Calculated properties

Formula; Space group; Functional; Volumetric mass density [g/cm3]; ⟨dNN⟩ [Å]; Length of lattice vector a [Å]; Length of lattice vector b [Å]; Lattice constant c [Å]; Average distance from Sc to its 7 nearest neighbors [Å]
ScIn3O6; Pmn21; r2SCAN; 7.035; 2.125; 3.109; 5.674; 12.99; 2.278